Simulation summary

* CdHg2SSe2 (Cm), As substituting for S, 1 in 6: PET-OMat-S (machine-learned potential) ΔE_sub 1.29 eV
* ZrTiSe4 (P2/m), substitutional Nb impurity at the Zr site, substituted fraction x = 1/4: r2SCAN+D3(BJ) ΔE_sub 1.99 eV